Calculated properties

- gas-phase reaction Ta(OH) → Ta + OH: ωB97M-V//PBE0-D3(BJ) (remark: not checked against measurements; spin-orbit coupling is treated only roughly) bond dissociation enthalpy, ΔH_298 446.4 kJ/mol, Gibbs energy change on reaction at 298 K and 1 bar 414 kJ/mol, Gibbs energy change on reaction at 500 K and 1 bar 391 kJ/mol, Gibbs energy change on reaction at 700 K and 1 bar 367 kJ/mol